DFT results

When monoclinic ordered ScTiNi4Al0.5Ga1.5 in Cm is calculated with DFT (r2SCAN), the mean distance from Al to its 6 nearest neighbours is 2.405 Å and the mean distance from Ga to its 6 nearest neighbours is 2.409 Å.